{"formula": "Sn4AgPt3(10-10) surface", "sg": "No. 164", "xc": "r²SCAN", "surface energy γ [J/m2]": 0.89}
{"formula": "Bi2TeS2", "sg": "No. 150", "xc": "rev-vdW-DF2", "sliding barrier ΔE_slide [meV Å⁻²]": 0.48, "energy barrier for interlayer sliding at the more resistant gap if two exist [meV Å⁻²]": 0.76}